Computed values

Compound & System & Functional & Remark & ΔE$_r$ (each adsorbed species calculated separately) [eV] \\
\hline
the reaction Ru(Me-amd)2(CO)* → Ru(Me-amd)(CO)* + Me-amd* on Ru(10-11) & Me-amd: N,N'-dimethylacetamidinate & RPBE//rev-vdW-DF2 & this method puts whole depositions too far uphill; close to its periodic image, so may depend on the cell's size & -0.35 \\
*AlClF$_2$ → *AlF$_2$ + *Cl on the Al/Ni-terminated NiAl(110) facet & - & optB88-vdW//rev-vdW-DF2 & this method puts whole depositions too far uphill & 0.52 \\